{"compound": "MoCl5* → MoCl4* + Cl* on Mo(110) precovered with 10.7 Si/nm²", "system": "simulation cell of 1.12 nm² in the surface plane", "method": "harmonic transition-state theory on rev-vdW-DF2", "remark": "this method missed its lab check on clean surfaces' barriers; an adsorbed state may be short-lived; it may split as it lands; no saddle, as the path falls straight to the products; may be too fast, as any rise to the separated fragments isn't counted", "log10 of the forward rate constant in s⁻¹ (200 °C)": 10.1, "log10 of the forward rate constant in s⁻¹ (300 °C)": 10.5, "log10 of the forward rate constant in s⁻¹ (400 °C)": 10.8}
{"compound": "splitting of surface-bound H2O into surface-bound OH and H on the rhodium (111) surface already carrying 1.9 cyclopentadienyl ligands per square nanometer", "system": "simulation cell of 1.57 nm² in the surface plane", "method": "harmonic transition-state theory on r²SCAN+rVV10//rev-vdW-DF2", "remark": "the same calculation in rev-vdW-DF2 missed its lab check on clean surfaces' barriers; the slab's lower magnetic state isn't used", "log10 of the forward rate constant in s⁻¹ (200 °C)": 5.6, "log10 of the forward rate constant in s⁻¹ (300 °C)": 6.6, "log10 of the forward rate constant in s⁻¹ (400 °C)": 7.3, "log10 of the backward rate constant in s⁻¹ (300 °C, per site at unit coverages)": 5.4, "log10 of the reaction probability per collision from the gas (300 °C, if the layer doesn't block it)": -3.6}
{"compound": "reaction HfCp2(NH)Cl2* → HfCp2Cl2* + NH* on Hf/N-terminated HfN(100)", "method": "harmonic transition-state theory on RPBE//rev-vdW-DF2", "remark": "only an estimate, as no saddle converged", "log10 of the forward rate constant in s⁻¹ (200 °C)": -12.4, "log10 of the forward rate constant in s⁻¹ (300 °C)": -7.8, "log10 of the forward rate constant in s⁻¹ (400 °C)": -4.6, "log10 of the backward rate constant in s⁻¹ (300 °C, per site at unit coverages)": -3.0}
{"compound": "reaction O2* → 2 O* on Ir(111) precovered with 2.5 Me-amd per nm²", "system": "1.61 nm² cell, Me-amd: N,N'-dimethylacetamidinate", "method": "harmonic transition-state theory on optB88-vdW//rev-vdW-DF2", "remark": "the same calculation in rev-vdW-DF2 missed its lab check on clean surfaces' barriers; an adsorbed state may be short-lived", "log10 of the forward rate constant in s⁻¹ (200 °C)": 12.8, "log10 of the forward rate constant in s⁻¹ (300 °C)": 12.8, "log10 of the forward rate constant in s⁻¹ (400 °C)": 12.8}